At the r²SCAN level, Li1 Mn1 Pd14 S16 [Cm] shows a bulk modulus B of 113 GPa.

According to HSE06, Mn1 O16 Ti7 [P-1] has a calculated energy band gap of 3.15 eV.

At the HSE06 level, Ca1 O6 V2 [I4/mmm] shows a calculated energy band gap of 2.04 eV.

At the HSE06 level, B2 Ba1 Ge1 O6 [I4/m] shows a calculated direct band gap of 6.12 eV.